Relaxed structures from a DFT study of Li on Ga's site at the threading mixed (a+c) dislocation in GaN (P63mc)

They can include metastable forms and reference structures, such as a clean host or a free molecule. Learned potentials proposed many of the starting structures, and made any amorphous part.

The defect in the dipole's cell (Ga335LiN336), relaxed in r2SCAN:
672
Lattice="19.2073 -19.3712 2.4399 18.9034 19.3712 -3.2153 0 0 10.3674" pbc="T T T"
N 16.953 11.995 -1.869
N 21.713 9.214 -1.766
N 20.17 11.984 -1.756
N 23.338 11.993 -1.787
N 15.477 14.843 -1.819
N 18.726 14.768 -1.665
Ga 13.677 10.166 -1.554
N 21.92 14.761 -1.639
Ga 28.059 7.443 -1.472
N 17.45 17.571 -1.459
Ga 26.456 10.158 -1.357
N 20.626 17.536 -1.443
Ga 16.893 10.119 -1.275
Ga 15.338 12.949 -1.322
Ga 24.92 7.424 -1.177
Ga 23.302 10.158 -1.169
Ga 24.94 12.913 -1.18
Ga 26.63 4.717 -1.083
Ga 18.55 7.351 -1.134
Ga 21.762 7.388 -1.072
Ga 20.116 10.133 -1.144
Ga 18.573 12.9 -1.131
Ga 21.775 12.907 -1.088
Ga 17.153 15.701 -1.01
Ga 20.341 4.614 -0.9
Ga 23.518 4.648 -0.917
Ga 20.358 15.673 -0.945
Ga 28.588 2.095 -0.762
Ga 35.321 0.992 -0.668
Ga 25.461 1.912 -0.671
Ga 19.079 18.456 -0.731
Ga 32.197 1.269 -0.634
Ga 19.143 1.823 -0.613
Ga 22.303 1.866 -0.616
Ga 30.32 -0.516 -0.5
N 32.435 4.755 -0.362
Ga 21.06 -0.927 -0.285
Ga 24.221 -0.89 -0.309
Ga 27.363 -0.811 -0.325
N 7.074 4.641 -0.288
Ga 34.076 3.828 -0.216
Ga 12.849 0.538 -0.123
N 10.349 4.575 -0.116
N 8.859 7.396 -0.068
Ga 26.213 -3.634 0.03
Ga 9.878 0.84 0.029
Ga 3.559 0.921 0.037
Ga 6.726 0.912 0.032
N 31.306 -4.391 0.116
N 10.522 10.208 0.096
Ga 29.488 -3.555 0.243
N 12.117 7.325 0.218
Ga 16.792 -3.8 0.318
Ga 5.435 3.696 0.251
Ga 8.648 3.664 0.325
N 13.711 4.41 0.402
N 29.54 4.788 0.359
Ga 7.206 6.468 0.446
N 13.721 10.181 0.419
N 27.986 7.464 0.471
Ga 11.923 3.575 0.556
Ga 10.425 6.413 0.636
N 15.329 7.283 0.593
N 26.409 10.18 0.588
N 15.373 12.969 0.646
Ga 31.273 -6.289 0.723
N 12.2 -4.774 0.726
N 16.917 10.123 0.691
Ga 15.397 -6.59 0.83
Ga 31.183 4.047 0.794
N 18.568 7.331 0.829
N 24.897 7.416 0.769
N 20.117 10.134 0.814
N 23.281 10.165 0.781
N 18.573 12.916 0.829
N 24.896 12.944 0.769
N 10.639 -7.439 0.891
N 17.133 4.505 0.935
N 26.597 4.687 0.861
Ga 29.614 6.605 0.934
N 21.764 7.374 0.882
Ga 12.08 9.206 0.864
N 21.75 12.927 0.866
N 33.478 -1.654 0.98
N 23.527 4.622 1.035
Ga 13.671 6.289 1.017
N 17.132 15.725 0.95
N 20.323 15.703 1.012
N 20.367 4.581 1.06
Ga 28.022 9.274 1.082
Ga 13.693 12.056 1.069
N 7.551 -7.393 1.244
Ga 13.844 -4.067 1.185
Ga 33.128 -3.532 1.236
N 28.632 2.016 1.191
Ga 15.276 9.175 1.189
N 19.04 18.494 1.223
Ga 12.275 -6.587 1.336
N 9.223 -4.667 1.269
N 35.346 1.032 1.291
N 32.214 1.346 1.303
N 19.171 1.78 1.346
N 22.335 1.833 1.342
N 25.493 1.874 1.288
Ga 26.505 6.534 1.35
Ga 16.932 11.982 1.348
N 30.293 -0.548 1.427
N 16.013 1.634 1.359
Ga 16.953 6.401 1.409
Ga 18.51 9.2 1.408
Ga 24.881 9.25 1.358
Ga 23.34 11.992 1.446
Ga 15.448 14.801 1.393
Ga 10.696 -9.243 1.511
N 6.158 -4.61 1.496
Ga 28.197 3.846 1.478
Ga 23.374 6.48 1.539
Ga 21.718 9.226 1.464
Ga 20.157 11.977 1.47
N 11.201 -1.987 1.565
N 24.247 -0.926 1.646
N 27.377 -0.856 1.627
Ga 15.616 3.506 1.598
Ga 20.192 6.451 1.559
Ga 18.701 14.745 1.557
Ga 21.901 14.747 1.591
N 8.055 -1.851 1.682
N 14.766 -1.364 1.709
N 17.907 -1.059 1.729
N 21.085 -0.966 1.672
Ga 35.14 -0.849 1.717
Ga 25.137 3.734 1.711
Ga 9.164 -6.506 1.786
N 4.893 -1.834 1.753
N 12.832 0.567 1.806
Ga 18.815 3.652 1.755
Ga 22 3.698 1.786
N 34.135 3.883 1.755
Ga 17.427 17.536 1.765
Ga 20.598 17.514 1.785
Ga 10.829 -3.825 1.85
N 23.035 -3.712 1.95
Ga 32.116 -0.581 1.87
N 19.875 -3.751 2.024
N 26.243 -3.675 1.992
N 3.588 0.942 1.992
N 6.753 0.938 1.987
N 9.894 0.881 1.981
Ga 27.146 1.028 2.008
Ga 30.331 1.428 2.022
N 23.061 -14.725 2.108
Ga 7.764 -3.71 2.134
Ga 17.672 0.828 2.112
Ga 20.808 0.909 2.09
Ga 23.968 0.948 2.063
Ga 33.842 2.029 2.075
N 19.884 -14.719 2.164
N 24.824 -11.969 2.243
N 21.623 -6.487 2.187
N 24.817 -6.459 2.172
N 29.512 -3.563 2.192
N 5.465 3.719 2.209
N 16.741 -14.652 2.334
N 21.624 -11.979 2.254
N 20.09 -9.246 2.349
N 23.268 -9.225 2.254
N 26.486 -9.198 2.316
N 28.057 -6.399 2.324
N 16.77 -3.882 2.255
Ga 4.628 -3.692 2.251
Ga 14.653 0.576 2.254
N 8.682 3.698 2.288
N 18.463 -11.966 2.406
N 18.471 -6.538 2.37
Ga 19.558 -1.886 2.445
Ga 22.719 -1.842 2.393
Ga 25.882 -1.794 2.39
Ga 29.049 -1.672 2.363
Ga 12.88 -1.405 2.408
Ga 9.703 -1.004 2.384
Ga 6.517 -0.931 2.446
N 7.231 6.488 2.406
Ga 19.594 -18.444 2.499
Ga 16.393 -2.036 2.536
Ga 3.343 -0.923 2.478
N 11.957 3.595 2.514
N 16.929 -9.258 2.611
N 31.092 3.756 2.611
N 10.463 6.43 2.603
Ga 21.46 -15.681 2.701
N 15.3 -11.945 2.736
N 31.339 -6.292 2.701
Ga 21.492 -4.624 2.691
Ga 24.669 -4.586 2.671
Ga 11.561 1.698 2.714
Ga 2.037 1.849 2.712
Ga 8.381 1.817 2.72
Ga 5.206 1.85 2.7
Ga 18.302 -15.666 2.789
Ga 23.216 -12.908 2.838
Ga 23.236 -7.373 2.841
N 15.336 -6.558 2.769
Ga 27.927 -4.499 2.8
N 12.116 9.198 2.837
Ga 20.049 -12.918 2.916
Ga 21.692 -10.154 2.926
Ga 24.872 -10.127 2.904
Ga 20.086 -7.412 2.945
Ga 26.441 -7.328 2.899
Ga 18.388 -4.685 2.858
Ga 7.095 4.613 2.933
Ga 32.706 4.709 2.852
N 29.558 6.518 2.878
Ga 28.082 -10.113 3.032
N 13.778 -9.237 3.007
N 13.725 -3.779 3.002
N 13.735 6.299 2.995
N 27.975 9.235 3.024
N 13.715 12.068 3.043
Ga 16.915 -12.883 3.133
Ga 18.545 -10.164 3.103
Ga 29.678 -7.273 3.137
Ga 10.356 4.531 3.097
Ga 8.848 7.379 3.149
N 12.181 -11.89 3.212
Ga 16.964 -7.444 3.229
N 33.113 -3.53 3.19
N 15.307 9.172 3.161
N 12.211 -6.526 3.276
Ga 15.316 -4.722 3.328
N 26.457 6.488 3.294
N 24.855 9.231 3.305
Ga 10.488 10.194 3.308
N 16.953 11.996 3.315
Ga 15.401 -10.155 3.431
Ga 31.361 -4.425 3.354
N 28.137 3.767 3.423
N 16.981 6.38 3.376
Ga 12.078 7.299 3.427
N 18.525 9.195 3.37
N 21.713 9.214 3.418
N 20.17 11.984 3.428
N 23.338 11.994 3.396
N 15.474 14.846 3.365
N 10.632 -9.205 3.453
N 15.543 3.521 3.533
N 20.184 6.427 3.517
N 23.345 6.448 3.49
N 18.726 14.767 3.519
N 21.92 14.762 3.545
Ga 13.795 -12.846 3.567
Ga 13.757 4.42 3.642
Ga 29.764 4.729 3.606
Ga 13.677 10.166 3.63
Ga 13.838 -7.447 3.668
N 9.103 -6.463 3.729
N 35.106 -0.817 3.669
N 18.773 3.622 3.713
N 21.956 3.657 3.74
N 25.087 3.683 3.66
Ga 28.059 7.442 3.71
N 20.625 17.536 3.741
N 17.45 17.567 3.724
N 10.734 -3.739 3.786
N 32.079 -0.563 3.804
Ga 15.296 7.291 3.803
Ga 26.457 10.159 3.828
Ga 12.265 -10.109 3.872
Ga 16.893 10.12 3.909
Ga 15.337 12.95 3.861
Ga 12.349 -4.728 3.971
N 20.756 0.862 4.043
N 23.909 0.897 4.018
N 27.084 0.975 3.965
N 30.268 1.333 3.954
N 33.837 2.09 4.016
Ga 18.55 7.351 4.05
Ga 24.92 7.425 4.007
Ga 20.116 10.133 4.04
Ga 23.303 10.159 4.015
Ga 24.94 12.913 4.004
Ga 10.708 -7.416 4.134
N 7.699 -3.661 4.081
N 17.624 0.789 4.061
Ga 17.087 4.556 4.149
Ga 26.632 4.722 4.102
Ga 21.762 7.388 4.112
Ga 18.573 12.899 4.053
Ga 21.774 12.907 4.096
N 4.578 -3.655 4.202
Ga 33.464 -1.719 4.206
N 14.617 0.55 4.187
Ga 17.153 15.699 4.174
Ga 20.357 15.674 4.239
N 22.669 -1.891 4.347
N 25.834 -1.848 4.345
N 28.973 -1.765 4.318
N 12.825 -1.328 4.345
N 9.645 -0.953 4.344
Ga 20.341 4.614 4.284
Ga 23.52 4.648 4.268
N 19.508 -1.937 4.4
N 3.295 -0.884 4.432
N 6.461 -0.886 4.402
Ga 28.591 2.087 4.419
N 19.622 -18.419 4.456
Ga 7.577 -7.388 4.485
Ga 9.253 -4.691 4.513
N 16.391 -2.112 4.487
Ga 35.329 0.975 4.523
Ga 32.188 1.286 4.533
Ga 25.46 1.911 4.515
Ga 19.077 18.457 4.453
N 21.445 -4.662 4.643
N 24.643 -4.619 4.631
Ga 15.988 1.712 4.581
Ga 19.143 1.823 4.571
Ga 22.303 1.866 4.568
N 21.49 -15.66 4.655
N 18.34 -15.638 4.738
Ga 6.151 -4.624 4.732
Ga 30.316 -0.515 4.697
N 11.499 1.781 4.672
N 1.993 1.888 4.666
N 5.165 1.89 4.655
N 8.343 1.864 4.677
N 23.23 -12.89 4.793
N 23.219 -7.386 4.796
N 18.314 -4.737 4.803
N 27.918 -4.548 4.77
Ga 11.148 -2.072 4.798
N 32.65 4.829 4.778
N 20.053 -12.897 4.865
N 21.683 -10.149 4.877
N 24.88 -10.122 4.862
N 20.046 -7.426 4.892
N 26.447 -7.343 4.863
Ga 8.023 -1.884 4.908
Ga 14.736 -1.283 4.946
Ga 21.06 -0.926 4.898
Ga 24.221 -0.89 4.876
Ga 27.362 -0.811 4.861
N 7.078 4.641 4.895
N 18.518 -10.154 5.047
N 28.108 -10.113 4.998
Ga 4.863 -1.854 4.981
Ga 17.886 -0.997 4.95
Ga 34.239 3.77 4.993
N 16.907 -12.844 5.075
N 29.714 -7.289 5.111
Ga 12.849 0.538 5.06
N 10.351 4.575 5.068
N 8.86 7.397 5.116
Ga 18.083 -17.498 5.208
N 16.901 -7.464 5.172
Ga 23.011 -3.679 5.177
Ga 26.213 -3.634 5.214
Ga 9.879 0.84 5.213
Ga 3.562 0.92 5.221
Ga 6.728 0.911 5.216
Ga 23.1 -14.751 5.336
N 15.201 -4.809 5.265
N 31.305 -4.391 5.3
Ga 19.863 -3.71 5.256
N 10.522 10.208 5.28
Ga 19.947 -14.753 5.394
N 15.357 -10.147 5.373
Ga 21.623 -6.462 5.419
Ga 24.8 -6.433 5.398
Ga 29.487 -3.553 5.428
Ga 5.441 3.695 5.435
N 12.118 7.325 5.401
N 13.761 -12.825 5.523
Ga 21.657 -11.99 5.486
Ga 24.835 -11.978 5.468
Ga 23.274 -9.216 5.483
Ga 26.472 -9.193 5.538
Ga 28.021 -6.38 5.543
Ga 16.793 -3.799 5.502
Ga 8.65 3.664 5.509
Ga 16.858 -14.695 5.558
Ga 18.523 -11.983 5.644
Ga 20.119 -9.237 5.585
N 13.763 -7.476 5.61
Ga 18.496 -6.508 5.609
N 13.712 4.41 5.586
N 29.691 4.748 5.57
Ga 7.208 6.469 5.63
N 13.721 10.181 5.603
Ga 11.924 3.575 5.74
N 28.01 7.448 5.652
N 12.201 -10.134 5.814
Ga 16.984 -9.263 5.848
Ga 10.426 6.413 5.82
N 15.33 7.283 5.777
N 26.417 10.173 5.772
N 15.374 12.969 5.829
Ga 31.272 -6.289 5.906
N 12.2 -4.772 5.91
N 16.918 10.123 5.875
Ga 15.403 -11.961 5.965
Ga 15.397 -6.587 6.014
Ga 31.432 4.147 6.004
N 26.638 4.686 6.043
N 18.57 7.33 6.013
N 24.908 7.412 5.953
Ga 12.081 9.206 6.047
N 20.118 10.134 5.998
N 23.285 10.163 5.965
N 18.573 12.916 6.013
N 21.752 12.926 6.05
N 24.898 12.941 5.953
N 10.641 -7.438 6.074
N 17.135 4.505 6.119
Ga 29.645 6.591 6.11
N 21.769 7.373 6.066
N 17.131 15.727 6.135
N 33.471 -1.648 6.169
N 20.373 4.581 6.244
N 23.543 4.621 6.22
Ga 13.672 6.289 6.2
N 20.323 15.704 6.196
Ga 13.845 -9.268 6.253
Ga 28.031 9.264 6.263
Ga 13.694 12.057 6.252
N 7.551 -7.392 6.428
Ga 13.844 -4.065 6.368
Ga 33.124 -3.527 6.42
N 28.62 2.003 6.361
Ga 15.276 9.175 6.372
N 19.039 18.495 6.407
Ga 12.286 -11.928 6.457
Ga 12.275 -6.585 6.52
N 9.223 -4.667 6.453
N 35.346 1.016 6.479
N 32.212 1.367 6.475
N 16.014 1.634 6.543
N 19.171 1.78 6.53
N 22.335 1.834 6.525
N 25.493 1.874 6.472
Ga 26.52 6.531 6.535
Ga 24.885 9.247 6.542
Ga 16.933 11.982 6.531
N 30.286 -0.524 6.617
Ga 28.25 3.84 6.647
Ga 16.954 6.401 6.593
Ga 18.511 9.2 6.591
Ga 21.72 9.225 6.648
Ga 23.341 11.991 6.63
Ga 15.449 14.8 6.576
Ga 10.697 -9.241 6.695
N 6.158 -4.61 6.68
N 11.2 -1.986 6.749
Ga 20.195 6.451 6.743
Ga 23.381 6.48 6.723
Ga 20.157 11.977 6.654
Ga 18.701 14.747 6.74
N 24.246 -0.924 6.83
N 27.373 -0.856 6.81
Ga 15.617 3.506 6.782
Ga 21.901 14.747 6.774
N 8.055 -1.851 6.865
N 4.892 -1.833 6.937
N 14.765 -1.364 6.892
N 17.907 -1.058 6.912
N 21.085 -0.964 6.855
Ga 35.137 -0.854 6.905
Ga 18.819 3.653 6.939
Ga 25.162 3.735 6.892
N 34.159 3.835 6.868
Ga 17.425 17.54 6.949
Ga 9.164 -6.506 6.969
Ga 10.828 -3.824 7.034
Ga 32.105 -0.557 7.048
N 12.832 0.567 6.99
Ga 22.01 3.699 6.969
Ga 20.597 17.516 6.968
N 23.035 -3.711 7.134
N 18.04 -17.453 7.162
N 19.876 -3.748 7.207
N 26.243 -3.674 7.175
N 3.587 0.943 7.176
N 6.752 0.939 7.171
N 9.894 0.881 7.164
Ga 23.969 0.951 7.246
Ga 27.148 1.03 7.19
Ga 30.344 1.53 7.214
N 19.91 -14.716 7.343
N 23.071 -14.724 7.291
Ga 7.764 -3.709 7.318
Ga 17.673 0.828 7.295
Ga 20.808 0.911 7.273
Ga 33.834 2.046 7.264
N 21.632 -11.977 7.437
N 24.828 -11.968 7.426
N 23.27 -9.223 7.437
N 21.625 -6.485 7.37
N 24.818 -6.459 7.355
N 16.771 -3.881 7.439
Ga 4.628 -3.692 7.435
N 29.512 -3.559 7.377
Ga 14.653 0.576 7.438
N 5.465 3.72 7.394
N 16.817 -14.635 7.491
N 20.096 -9.242 7.532
N 26.487 -9.197 7.5
N 28.058 -6.398 7.508
Ga 29.052 -1.662 7.54
N 8.682 3.698 7.472
N 18.48 -11.959 7.588
N 18.475 -6.533 7.552
Ga 19.558 -1.884 7.629
Ga 22.719 -1.841 7.576
Ga 25.881 -1.794 7.574
Ga 12.88 -1.405 7.592
Ga 9.703 -1.004 7.568
Ga 6.516 -0.931 7.63
N 7.23 6.488 7.59
Ga 19.599 -18.447 7.685
Ga 16.393 -2.035 7.72
Ga 3.342 -0.922 7.662
N 11.957 3.595 7.698
N 30.909 3.661 7.699
N 16.94 -9.246 7.79
N 10.462 6.431 7.787
Ga 21.475 -15.682 7.887
N 15.349 -11.912 7.905
N 31.34 -6.292 7.885
Ga 21.493 -4.623 7.875
Ga 24.669 -4.585 7.854
Ga 11.561 1.698 7.898
Ga 8.38 1.817 7.904
Ga 2.034 1.85 7.896
Ga 5.205 1.851 7.884
Ga 18.345 -15.667 7.985
Ga 23.221 -12.907 8.023
Ga 23.237 -7.372 8.025
N 15.338 -6.556 7.953
Ga 18.389 -4.682 8.042
Ga 27.928 -4.496 7.982
N 29.556 6.519 8.05
N 12.116 9.198 8.02
Ga 20.061 -12.916 8.101
Ga 21.696 -10.153 8.11
Ga 24.873 -10.126 8.088
Ga 20.089 -7.409 8.129
Ga 26.442 -7.327 8.083
Ga 7.094 4.614 8.117
Li 32.716 4.72 8.084
Ga 28.083 -10.113 8.216
N 13.786 -9.237 8.194
N 13.724 -3.778 8.186
N 13.735 6.299 8.179
N 27.973 9.232 8.205
N 13.716 12.068 8.226
Ga 16.941 -12.879 8.325
Ga 18.552 -10.159 8.286
Ga 29.678 -7.272 8.321
Ga 10.356 4.531 8.281
Ga 8.848 7.379 8.332
N 15.307 9.172 8.345
N 12.207 -11.89 8.389
Ga 16.969 -7.436 8.414
N 33.114 -3.531 8.375
N 12.212 -6.526 8.459
Ga 15.317 -4.72 8.512
Ga 31.359 -4.424 8.536
N 26.458 6.486 8.479
N 24.854 9.23 8.488
Ga 10.488 10.194 8.492
Ga 15.421 -10.135 8.626
N 10.638 -9.208 8.635
N 28.121 3.755 8.588
N 16.98 6.38 8.559
Ga 12.078 7.299 8.611
N 18.525 9.195 8.553
N 15.543 3.521 8.716
N 20.184 6.427 8.7
N 23.345 6.447 8.673
Ga 13.866 -12.769 8.795
N 25.083 3.681 8.84
Ga 13.757 4.42 8.825
Ga 29.733 4.763 8.803
Ga 13.839 -7.445 8.853
N 9.105 -6.465 8.912
N 35.103 -0.813 8.857
N 18.773 3.622 8.897
N 21.955 3.656 8.923
N 10.734 -3.74 8.97
N 32.08 -0.562 8.984
Ga 15.296 7.291 8.987
Ga 12.271 -10.109 9.066
Ga 12.349 -4.728 9.155
N 17.624 0.789 9.245
N 20.756 0.861 9.227
N 23.909 0.897 9.202
N 27.089 0.975 9.152
N 30.28 1.352 9.158
N 33.821 2.1 9.214
Ga 10.709 -7.418 9.319
N 7.699 -3.661 9.264
Ga 17.087 4.556 9.332
N 4.579 -3.655 9.386
Ga 33.463 -1.723 9.383
N 14.617 0.549 9.371
N 22.669 -1.891 9.531
N 25.835 -1.848 9.529
N 28.973 -1.761 9.497
N 12.825 -1.327 9.528
N 9.645 -0.953 9.528
N 19.62 -18.417 9.64
N 19.507 -1.937 9.583
N 3.294 -0.883 9.616
N 6.461 -0.886 9.585
Ga 7.58 -7.392 9.668
Ga 9.253 -4.692 9.697
N 16.39 -2.113 9.671
N 21.488 -15.658 9.841
N 21.444 -4.662 9.827
N 24.643 -4.619 9.814
Ga 15.988 1.711 9.765
N 1.99 1.889 9.85
N 5.163 1.89 9.839
N 18.335 -15.633 9.934
Ga 6.151 -4.625 9.915
N 11.498 1.781 9.856
N 8.342 1.865 9.861
N 23.229 -12.89 9.977
N 24.88 -10.122 10.046
N 23.219 -7.386 9.979
N 26.447 -7.342 10.046
N 18.314 -4.738 9.987
N 27.919 -4.547 9.953
Ga 11.148 -2.072 9.982
N 20.051 -12.897 10.051
N 21.682 -10.149 10.061
N 20.045 -7.427 10.077
Ga 8.023 -1.884 10.092
Ga 14.736 -1.283 10.13
Ga 17.885 -0.997 10.134
N 18.517 -10.158 10.231
N 28.108 -10.113 10.182
Ga 4.863 -1.854 10.165
N 16.899 -12.855 10.266
N 29.714 -7.289 10.295
Ga 18.073 -17.495 10.387
N 16.901 -7.467 10.357
N 15.201 -4.812 10.449
Ga 19.862 -3.711 10.44
Ga 23.01 -3.679 10.361
Ga 23.097 -14.751 10.521
Ga 19.938 -14.752 10.582
N 15.361 -10.156 10.566
Ga 21.622 -6.463 10.603
Ga 24.8 -6.433 10.581
Ga 16.798 -14.707 10.749
N 13.738 -12.826 10.687
Ga 21.654 -11.991 10.67
Ga 24.834 -11.978 10.652
Ga 23.273 -9.216 10.667
Ga 26.472 -9.193 10.722
Ga 28.021 -6.38 10.726
Ga 18.511 -11.989 10.828
Ga 20.117 -9.24 10.769
N 13.763 -7.479 10.793
Ga 18.495 -6.511 10.794
N 12.193 -10.137 11.004
Ga 16.982 -9.27 11.036
Ga 15.359 -11.995 11.151
Ga 13.842 -9.276 11.432
Ga 12.309 -11.953 11.626
N 18.034 -17.453 12.343
